Computed values

Task: estimate the B2GP-PLYP-D3(BJ)//ωB97X-D3(BJ) result for dissociative electron ionisation of an isolated RuFCl2 molecule into RuCl2⁺, atomic fluorine and 2 outgoing electrons (remark: not checked against measurements; an electronic state is unsure).
Answer: thermochemical threshold E_th(0 K) 12.88 eV

Q: What does r2SCAN+rVV10//rev-vdW-DF2 give for the decomposition reaction Ru(CO)5(g) → Ru(s) + 5CO(g) (remark: this method missed its lab check, putting depositions too far uphill)?
A: The reaction energy (electronic) is 3.63 eV, the free energy of reaction, ΔG_r, at 200 °C and a partial pressure of 1 bar for each gas is 0.71 eV, the free energy of reaction, ΔG_r, at 300 °C and a partial pressure of 1 bar for each gas is 0.15 eV and the free energy of reaction, ΔG_r, at 400 °C and a partial pressure of 1 bar for each gas is -0.39 eV.

Task: estimate the RPBE-D3//r2SCAN+rVV10 result for BMe3 adsorbed on α-cristobalite SiO2(101) with 4.9 single silanols per nm² (molecular adsorption, coverage 0.61 nm⁻²) (remark: the same calculation in r2SCAN+rVV10 missed its lab check).
Answer: adsorbate binding energy E_b (more negative = stronger binding) -0.36 eV

Q: What does PBEsol ΔSCF on HSE06 geometries give for the mean line of the regular Si atoms inside the Si in a stack of Al-doped HfO2/SiO2 gate stack on Si(001) (remark: one small model of the interface)?
A: The silicon 2p photoelectron binding energy E_b below the Si valence-band top, calibrated to one experimental reference line is 99.59 eV.

Q: What does DD-PBE0 on HSE06 geometries give for a Ga vacancy defect in wurtzite gallium nitride (charge -2, spin 1/2, about Cs symmetry, nucleus: N with 3 Ga at 1.84 to 1.85 Å, 3.53 Å from the atom with the most spin, mean of 3 alike)?
A: The isotropic hyperfine parameter A_iso of ¹⁴N is 2.24 MHz, the axial part b of the ¹⁴N hyperfine interaction (A∥ = a_iso + 2b) is 1.37 MHz, the quadrupolar coupling constant C_Q for nitrogen-14 is -2.36 MHz and the Voronoi spin population of the atom is 0.025 electrons.

Task: estimate the r2SCAN+rVV10 result for the reaction O-H* + Mo(NMe2)4 → O-Mo(NMe2)3* + HNMe2 (with further changes of bonds; Mo(NMe2)4 = tetrakis(dimethylamido)molybdenum) on amorphous Ta2O5 with 4.7 OH per 100 Å² of surface (1.27 nm² surface unit cell) (remark: one patch of a glass that a learned potential made; the slab has a lower form).
Answer: QTAIM charge of the reacting O atom at the transition state -1.25 e, QTAIM charge of the reacting H atom at the transition state 0.60 e, QTAIM charge of the reacting Mo atom at the transition state 2.16 e and QTAIM charge of the reacting N atom at the transition state -1.18 e

Q: What does r2SCAN+rVV10 give for a shorted metal-ferroelectric-metal structure of Pca2_1 Hf0.5Zr0.5O2(001) with W(110) as top and bottom electrodes (8 cation planes thick, ordered alloy, bcc W strained to fit the film, abrupt single-domain model, polarization counted from cubic fluorite, with Ta in place of all the outermost cations and 1/2 O added for each outermost cation at its top interface, polarized toward the top interface) (remark: not checked against measurements)?
A: The out-of-plane polarization at the film center normalized to the bulk value is 96 %.

Task: estimate the B2GP-PLYP-D3(BJ)//ωB97X-D3(BJ) result for dissociative electron attachment to gas-phase Co(SiCl3)(CO)4 producing Co(CO)4⁻ and SiCl3 (remark: not checked against measurements; the double hybrid and the other functionals disagree).
Answer: thermochemical threshold E_th(0 K) -1.95 eV

Q: What does ωB97X-D3(BJ) give for gaseous Ta(OMe)5 (name: pentamethoxotantalum)?
A: The Hirshfeld charge on Ta is 0.87 e, the min. Hirshfeld charge, single OCH3 ligand is -0.18 e and the highest Hirshfeld charge on a methoxy ligand is -0.16 e.

Task: estimate the B3LYP-D4/C-PCM result for the second transition state in the aqueous cleavage of the Si-O bond of Si(OSiH3)(OH)2-OSiH3 (a cluster model of SiO2) by H2O2 (keeping its O-O bond) (3 further explicit waters, etchant at 1 mol/L, associative path; at this point: H transfer).
Answer: Si-O bond distance (bond to the leaving group) 1.854 angstrom and magnitude of the unstable-mode frequency 401 1/cm

Q: What does r2SCAN give for an O atom (bonded to 1 Ga and 3 Zn; to 1 Ga and 2 Zn without the defect; 3.57 Å from the defect) at an O vacancy holding one H (charge +1; as H on metal; the missing O was bonded to 1 In, 1 Ga and 2 Zn; nearest metals Ga at 1.9 Å, In at 2.3 Å, Zn at 2.6 Å, Zn at 3.1 Å and In at 3.6 Å) in amorphous InGaZnO4 (remark: such values missed their lab check; a learned potential made the glass; includes a lasting rearrangement of the glass)?
A: The ¹⁷O C_Q is 3.00 MHz and the electric-field-gradient (EFG) asymmetry η is 0.74.

Q: What does harmonic free energies on rev-vdW-DF2 give for CoSi2(110) slab with Co/Si termination and a NH3 adsorbate layer (1.21 nm² surface supercell) (remark: not checked against measurements; rough, and ignores reactions)?
A: The equilibrium surface coverage at 200 °C under 10 Pa of NH3 is 0.0 per nm², the equilibrium surface coverage at 300 °C under 10 Pa of NH3 is 0.0 per nm² and the equilibrium surface coverage at 400 °C under 10 Pa of NH3 is 0.0 per nm².

Task: estimate the DD-r2SCAN result for a substitutional Cr dopant in diamond cubic silicon (space group Fd-3m) (net magnetization 2 μB (q = 0), 3 μB (q = -1)) (remark: may be a broken-symmetry spin state; such barriers missed their lab check, and real ones can be far lower).
Answer: activation barrier for capture of an electron at charge 0, Marcus model 0.01 eV and hole capture barrier from Marcus theory (initial charge state -1) 1.04 eV

Q: What does r2SCAN+rVV10 give for an interstitial Ti atom in ZnTe (zinc telluride) (space group F-43m)?
A: The Q_Bader(Ti), q = +2 is 1.26 e and the Q_Bader(Ti), q = +1 is 1.05 e.

Task: estimate the LAK on r2SCAN geometries result for an In atom (with a share of the trapped electrons; neighbours O at 2.11, 2.15, 2.42 and 2.63 Å; nearest metal Zn at 2.56 Å; 1.63 Å from the defect) at an O vacancy (charge 0; the missing O was bonded to 1 In and 3 Zn; nearest metals In at 1.6 Å, Zn at 1.8 Å, Zn at 2.3 Å, Zn at 2.4 Å and Ga at 3.6 Å) in amorphous In-Ga-Zn oxide (In:Ga:Zn = 1:1:2) (remark: such values missed their lab check, which had only other elements; a learned potential made the glass; the sign means little, as η is near 1).
Answer: ¹¹⁵In nuclear quadrupole coupling constant (C_Q) 347 MHz and electric-field-gradient (EFG) asymmetry η 0.96

Task: estimate the LAK result for RbIn4 (space group I4/mmm) (structure optimized with r2SCAN).
Answer: ballistic conductance per unit area across the (001) plane 0.172 ×10¹⁵ S/m², ballistic conductance per unit area across the (100) plane 0.401 ×10¹⁵ S/m², ballistic conductance per unit area across the (110) plane 0.374 ×10¹⁵ S/m², ballistic conductance per unit area across the (101) plane 0.381 ×10¹⁵ S/m² and ballistic conductance per unit area across the (111) plane 0.363 ×10¹⁵ S/m²

Task: estimate the r2SCAN-D4//ωB97X-D3(BJ) result for the gas-phase oxidative addition Ir(EtCp) + Si2H6 → Ir(EtCp)(SiH3)2 (remark: the same calculation in ωB97M-V missed its lab check on transition metals' reaction enthalpies; strong spin-orbit coupling is left out).
Answer: 298 K reaction enthalpy -356.7 kJ mol⁻¹

Task: estimate the r2SCAN+rVV10 result for polar orthorhombic Hf0.5Zr0.5O2 (space group 29) with cation-site Sb at 12.5% and compensating O vacancies on 3.12% of the O sublattice (σ = 0, one Hf14Zr14Sb4O62 SQS supercell, coherent polarization reversal with polar/spacer layer exchange) (remark: not checked against measurements).
Answer: ΔE_sw (switching barrier) 47.0 meV per formula unit, energy difference between the reversed and initial states at fixed dopant positions 34.8 meV per formula unit and c-axis spontaneous polarization, half the polarization change on switching 39.6 μC/cm²

Q: What does rev-vdW-DF2 give for the c-C5H6 adsorbate on the (211) facet of Rh (remark: this method missed its lab check on binding energies)?
A: The adsorption free energy in the harmonic approximation at 200 °C and 10 Pa is -1.42 eV, the adsorption free energy in the harmonic approximation at 300 °C and 10 Pa is -1.14 eV and the adsorption free energy in the harmonic approximation at 400 °C and 10 Pa is -0.87 eV.

Q: What does PBEsol ΔSCF on r2SCAN geometries give for an N atom (bonded to 6 Ti at 2.08 to 2.17 Å; 3.0 Å from the defect's centre; 2.1 Å into the electrode from the electrode's outer plane) at an N vacancy (4.2 Å into the electrode from the electrode's outer plane) in a stack of TiN(001)/m-HfO2(010)/TiN(001) stack with 3.7 extra O atoms per nm² (remark: atoms' shifts narrowly missed their lab check; one small model of the interface)?
A: The N 1s core-level binding energy referenced to E_F and calibrated against one experimental peak is 397.43 eV, the ΔE_B(N 1s) relative to the electrode-interior average without the defect is 0.05 eV, the N 1s binding energy shift due to initial-state effects, relative to the line averaged over the electrode interior before the defect is introduced is 0.01 eV and the final-state contribution to the N 1s core-level shift relative to the mean line inside the electrode without the defect is 0.04 eV.

Task: estimate the LAK ΔSCF on r2SCAN geometries result for a Ga atom (neighbours O at 1.88, 1.95, 1.96 and 2.21 Å; H at 1.53 Å; nearest metal Ga at 3.05 Å; 1.53 Å from the defect) at an O vacancy holding two H (charge 0; as two H on metals; the missing O was bonded to 1 In and 2 Ga; nearest metals Ga at 2.1 Å, Ga at 2.4 Å, In at 2.5 Å, Ga at 2.9 Å and Ga at 3.3 Å) in amorphous In-Ga-Zn oxide (In:Ga:Zn = 1:4:1) (remark: not checked against measurements; a learned potential made the glass).
Answer: Ga 2p core-level binding energy shift relative to the Ga average in the defect-free film -0.52 eV

Q: What does RPBE//r2SCAN+rVV10 give for the reaction NH2* + aniline → NHPh* + NH3 (surface group's replacement) on amorphous Si2N2O with 1.7 NH2, 3.4 OH and 3.4 NH per nm² (1.18 nm² surface cell) (remark: not checked against measurements; one patch of a glass that a learned potential made)?
A: The binding energy of the reactant to the surface (negative if bound) is 0.15 eV and the energy of the separated products relative to the separated reactants for the best site identified is 0.26 eV.

Task: estimate the r2SCAN+rVV10 result for a Cl atom (in ClMoO2; bonded to Mo) of the adsorbed product of the step O-H* + MoO2Cl2 → O-MoO2Cl* + HCl on hydroxylated (111) surface of bixbyite-type Y2O3 with a bridging OH coverage of 3.1 nm⁻² (coverage = 0.52/nm2) (remark: the product may have lower forms).
Answer: d(Cl–Mo) 2.27 angstrom and vertical position with respect to the top non-H surface atom prior to adsorption 3.8 angstrom

Task: estimate the r2SCAN result for an O atom (bonded to 1 Ga and 2 Zn; 2.62 Å from the defect) at interstitial H (charge +1; as a hydroxyl; nearest metals Zn at 2.5 Å, Zn at 2.5 Å, Zn at 2.5 Å, In at 2.6 Å and Zn at 3.1 Å) in amorphous In-Ga-Zn-O (In:Ga:Zn = 1:3:6) (remark: not checked against measurements; a learned potential made the glass; without the cell's charged background, about 0.2 eV higher per unit of positive charge; with the core hole its sign may differ).
Answer: O 1s binding energy shift in the initial-state approximation, relative to the O mean in the pristine film -0.09 eV and defect-induced initial-state shift in the O 1s binding energy of the same atom 0.10 eV